According to r2SCAN+rVV10 with HSE06 band edges, the orthorhombic Pt3Ge2(001)/enargite Cu3AsS4(010) interface (remark: this method failed a lab check: a barrier's change between two metals on one substrate) has an n-type Schottky barrier height of 0.461 eV and a p-type Schottky barrier height of 0.508 eV.
According to r2SCAN+rVV10, the Cr(110)–Hf-terminated SrHfO3(101) interface has an equilibrium interfacial distance d0 of 2.08 Å.
According to r2SCAN+rVV10 with HSE06 band edges, a film of cation-ordered rock-salt Li3NbO4(110) on cuprite Cu2O(110) has a band offset VBM(Li3NbO4) − VBM(Cu2O) of -3.12 eV and a band offset CBM(Li3NbO4) − CBM(Cu2O) of 0.409 eV.
At the r2SCAN+rVV10 level, cubic InSb(100) grown on rock-salt MgO(100) shows an interfacial work of separation of 0.455 J m⁻², a shortest nearest-neighbor distance across the interface of 2.35 Å and an interface dipole of 1.37 eV.
According to r²SCAN, AlSi on amorphous ZrO2 (remark: a learned potential made the glass) has a work function of the separated electrode of 4.21 eV and a rigid work of separation of 2.44 J m⁻².
According to r2SCAN+rVV10, 4H SiC(0001)B grown on hexagonal GaN(0001)A, coincidence cell 3 has a shortest nearest-neighbor distance across the interface of 1.94 Å.
According to r2SCAN+rVV10, Zr5CuBi3 (11-20) [#193] has a surface energy per unit area of 1.47 J m⁻².
At the HSE06 + SOC level, the junction between In0.625Al0.0625Ga0.3125Sb and AlSb, pseudomorphic on AlSb(001) shows a band offset CBM(AlSb) − CBM(In0.625Al0.0625Ga0.3125Sb) of 0.645 eV, a band offset VBM(In0.625Al0.0625Ga0.3125Sb) − VBM(AlSb) of 0.587 eV, a theoretical band gap of In0.625Al0.0625Ga0.3125Sb of 0.311 eV and a theoretical band gap of AlSb of 1.54 eV.
According to r2SCAN+rVV10, cubic TiC(100) grown on rhombohedral MoS2(0001) (remark: this method failed a lab check: work of separation) has an interfacial work of separation of 0.517 J m⁻².
At the r2SCAN+rVV10 with HSE06 band edges level, the fcc Pd(111)/hexagonal InN(0001)A interface (remark: this method failed a lab check: a barrier's change between two metals on one substrate) shows an n-type Schottky barrier height of -0.279 eV and a p-type Schottky barrier height of 0.963 eV.
At the r2SCAN+rVV10 with HSE06 band edges level, a film of cubic ScF3(110) on cubic SrTiO3(100), coincidence cell 3 shows a band offset VBM(ScF3) − VBM(SrTiO3) of -3.19 eV and a band offset CBM(ScF3) − CBM(SrTiO3) of 2.26 eV.
According to r2SCAN+rVV10 with HSE06 band edges, a film of cubic PbSe(110) on orthorhombic Ag2SeO4(011) has a band offset VBM(PbSe) − VBM(Ag2SeO4) of 1.61 eV and a band offset CBM(PbSe) − CBM(Ag2SeO4) of -0.115 eV.
According to r2SCAN+rVV10, cubic GaP(110) grown on rhombohedral Y6WO12(01-12) has an interfacial work of separation of 1.27 J m⁻², a shortest nearest-neighbor distance across the interface of 1.88 Å and an interface dipole of 2.38 eV.
At the r2SCAN+rVV10 level, tetragonal Nb5Se4(110) grown on cubic TaN(100) shows an interfacial work of separation of 1.37 J m⁻², a shortest nearest-neighbor distance across the interface of 2.18 Å and a contact potential difference Φ(Nb5Se4) − Φ(TaN) of 0.715 eV.
According to r²SCAN, a-Al2O3 with an Al3Ir overlayer (remark: a learned potential made the glass; this method failed a lab check: effective work function on HfO₂) has an eWF of 3.71 eV.
According to r2SCAN+rVV10 with HSE06 band edges, Fm-3m PbS(100) on P42/mnm MgF2(100) has a band offset VBM(PbS) − VBM(MgF2) of 6.92 eV and a band offset CBM(PbS) − CBM(MgF2) of -2.27 eV.